Within DFT (PBEsol), ZrTi2AgIn2 [I4/mmm] is found to have a volume of 18.7 Å³ per atom.
Within DFT (PBEsol), tetragonal In3CuCl4 [No. 121] is found to have a formation energy of -0.59 eV per atom.
monoclinic InAlGa2TeSe3 [No. 8] (biaxially strained by +1.6% in the (100) plane, cell otherwise fixed) was studied in r2SCAN+D3(BJ), where its lowest optical phonon at the zone centre (negative if imaginary) equals 48.71 cm⁻¹.
Within DFT (PBEsol), tetragonal LiLa2AuO2Se2 [No. 115] is found to have a bulk modulus of 75 GPa.
rhombohedral AsSb3Se2Te4 [No. 160] was studied in r2SCAN+D3(BJ), where its density equals 6.202 g/cm³, its mean distance to the nearest neighbour equals 2.934 Å, its lattice constant a equals 4.136 Å, its lattice constant c equals 60.10 Å and its mean distance from the As site to its 6 nearest neighbours equals 2.860 Å.
Within r2SCAN meta-GGA, orthorhombic VIr3 [No. 59] is found to have a density of 18.88 g/cm³, a mean distance to the nearest neighbour of 2.662 Å, a lattice constant a of 4.317 Å, a lattice constant b of 5.431 Å, a lattice constant c of 4.710 Å and a shortest distance from Ir to another atom of 2.661 Å.
tetragonal MoPt3 [No. 123] was studied in HSE06 hybrid DFT, where its formation energy equals -0.31 eV per atom.
tetragonal Ir6SiGe [No. 121] was studied in DFT (PBEsol) (remark: without LO-TO splitting), where its highest zone-center phonon frequency equals 418 cm⁻¹.